Calculated properties

* TaTiAlMo5 in I4mm: PET-OMat-S (machine-learned potential) formation energy -0.07 eV per atom
* Ba3Ti2O7 in Imm2: DFT-HSE06 (remark: doubtful: it includes the strain energy of another functional's geometry) formation energy -3.20 eV per atom
* NbW2MoTe8 in P3m1: MS0 (remark: doubtful: it includes the strain energy of another functional's geometry) formation energy -0.21 eV per atom
* Pt5Ag in Cmmm: WC formation energy 0.03 eV per atom
* Pt2Cu2Zn in R-3m: optB88-vdW (remark: doubtful: it includes the strain energy of another functional's geometry) formation energy -0.09 eV per atom
* Pt8Sn in I4/mmm: DFT (LDA) (remark: doubtful: it includes the strain energy of another functional's geometry) formation energy -0.14 eV per atom
* Sr4CaCu in P4/mmm: PET-OMAD-S (machine-learned potential) formation energy 0.04 eV per atom
* AgBiTe2 in R-3m, started as P-3m1: PET-OMAD-S (machine-learned potential) formation energy -0.14 eV per atom
* ScPt5As in P4/mmm: DFT-r2SCAN formation energy -0.82 eV per atom
* Co2AgS4 in Fd-3m: TM (remark: doubtful: it includes the strain energy of another functional's geometry) formation energy -0.39 eV per atom
* Hf4NbMoSe6Te6 in P1: r2SCAN+rVV10 formation energy -0.98 eV per atom
* Cd2OSe in P4/nmm: SevenNet-l3i5 (machine-learned potential) formation energy -0.66 eV per atom
* Cu4In3Bi in C2/c: r2SCAN+SOC (remark: doubtful: it includes the strain energy of another functional's geometry) formation energy 0.04 eV per atom
* WRh3 in I4/mmm: DFT-PBEsol formation energy -0.25 eV per atom
* alpha-WSnO4: DFT-PBEsol formation energy -1.93 eV per atom; vs experiment: WSnO4 (phase not stated): formation enthalpy = -1163 kJ/mol (298 K)
* Sc2Nb2O7 in Fd-3m: DFT-r2SCAN formation energy -3.21 eV per atom